Calculated properties

crystal, symmetry, case, method, remark, result, experiment
LiRhSi2, P2_1/m, -, HSE06, -, mean atomic volume 14.1 Å^3/atom, -
La2CoGa8, P4/mmm, -, MACE-MPA-0 (machine-learned potential), -, elastic stiffness constant C44 44.76 GPa; Poisson's ratio (Voigt–Reuss–Hill average) 0.218; longitudinal wave speed cL in a polycrystal 4.330 km s⁻¹; vt (polycrystal) 2.601 km s⁻¹; Debye temperature (elastic) 314.6 K, -
C6H14F2N2O10Sn2, P-1, at 3 GPa, GLLB-SC, -, hole effective mass (harmonic mean over directions) 2.155 m₀, -
Sn2TeSe, P-6m2, -, SevenNet-l3i5 (machine-learned potential), -, mean atomic volume 30.5 Å^3/atom, -
Fe2Pd3Au, P4/mmm, spins alternating (100) planes, PBEsol, -, mean density of states in a window of roughly ±0.4 eV centred on EF 0.935 states/eV per atom; largest local magnetic moment (spin contribution) 2.994 μ_B; E − EFM (reference started ferromagnetic) 83.92 meV per Fe atom, -
RuRh2In3, I4/mmm, -, WC, -, mean density of states in a window of roughly ±0.4 eV centred on EF 0.346 states/eV per atom, -
Cr2Cu2SbS6, C2/m, parallel spins, HSEsol, -, largest local magnetic moment (spin contribution) 2.666 μ_B, -
TaTi, P4/nmm, (100)-plane biaxial strain: +3%, SevenNet-l3i5 (machine-learned potential), -, strain energy per atom 6.735 meV atom⁻¹; average in-plane stress (σxx + σyy)/2 (tensile > 0) 1.995 GPa, -
RbKCdTe, F-43m, -, optB88-vdW, without LO-TO splitting, highest-frequency Γ mode without LO–TO splitting 110 cm⁻¹, -
TlSe-type InGaSe2, I4/mcm, +1.2% biaxial strain in the (001) plane, vdW-DF-cx, -, calculated energy gap 0.00 eV, -
La4NbAs2Te, P2/m, -, PBEsol, -, K0 60 GPa, -
Ti5W4Al, P4/mmm, -, PBEsol, -, mean density of states in a window of roughly ±0.2 eV centred on EF 1.215 states/eV per atom, -
Fe3Al2Ga, P-3m1, -, LDA, -, elastic stiffness constant C13 102.2 GPa; elastic stiffness constant C33 420.3 GPa; elastic stiffness constant C44 97.47 GPa; largest local magnetic moment (spin contribution) 0.710 μ_B; MCA energy (positive for easy-axis anisotropy) 0.006 meV atom⁻¹; E_MCA/V (easy axis positive) 0.091 MJ/m³, -
IrPb, P6_3/mmc, -, HSE03, -, mean density of states in a window of roughly ±0.2 eV centred on EF 0.361 states/eV per atom; average vF 8.186 10⁵ m/s, -
Bi2Te3, P-3m1, -, HSE06+D3, -, a-axis length 4.364 Å; unit-cell edge length c 10.80 Å; density ρ 7.464 g/cm3; average nearest-neighbor distance ⟨dNN⟩ 3.082 Å; shortest Te–neighbor distance in the first coordination shell 3.042 Å; longest Te bond length in the first coordination shell 3.243 Å, "Bi2Te3 (tellurobismuthite, Bi2Te2S type, R-3m): density 7.862 g/cm³ (298 K, X-ray diffraction)"
Pb4MgS5, I4, -, PET-OMAD-S (machine-learned potential), -, G_Hill 24.84 GPa; E_VRH 63.91 GPa; elastic stiffness constant C11 111.5 GPa; elastic stiffness constant C12 29.61 GPa; elastic stiffness constant C13 14.96 GPa; elastic stiffness constant C33 108.3 GPa, -